Computed values

Bi6 Li1 Na1 Pb1 Sn1 (No. 160) by r²SCAN+rVV10 => energy above the convex hull of competing phases 39 meV per atom, total density of states (TDOS) at EF 0.075 per eV per atom